Simulation summary

When Ni_{Si} in beta-SiC (3C polytype, charge 0, spin 1, about Cs symmetry, nucleus: Ni with 4 C at 1.95 to 1.96 Å, part of the defect and with the most spin) is calculated with hybrid DFT (HSE06) (remark: transition-metal guests' couplings missed their lab check; much of the isotropic part may be the PAW potential's error; the orbital term is left out, and may be large), the principal ⁶¹Ni hyperfine value (smallest in size) is 7.58 MHz, the principal ⁶¹Ni hyperfine value (middle in size) is 20.8 MHz, the principal ⁶¹Ni hyperfine value (largest in size) is 77.8 MHz and the core-polarization part of the isotropic ⁶¹Ni hyperfine coupling is 54.2 MHz.